First-principles data

compound, space group, system, method, result
monoclinic CdZn2Te3 (cadmium zinc telluride), "Cc, no. 9", (001) in-plane biaxial strain of +0.75%, DFT (PBEsol), lowest optical phonon frequency at Γ (imaginary shown as negative) 35.40 cm^-1
ZrRuSn, P-62m, -, DFT (PBEsol), lowest optical phonon frequency at Γ (imaginary shown as negative) 84.10 cm^-1
monoclinic Ga3AlNAs3, "Pm, no. 6", (001) in-plane biaxial strain of +0.5%, MACE-MPA-0+D3(BJ) (machine-learned potential), lowest optical phonon frequency at Γ (imaginary shown as negative) 65.52 cm^-1
cubic intermetallic LiTaRuPb, "F-43m, no. 216", -, DFT (PBEsol), lowest optical phonon frequency at Γ (imaginary shown as negative) 134.0 cm^-1; average high-frequency dielectric constant 23.87; direction-averaged n(0) 4.886; optical anisotropy Δn (n_e − n_o) 0.000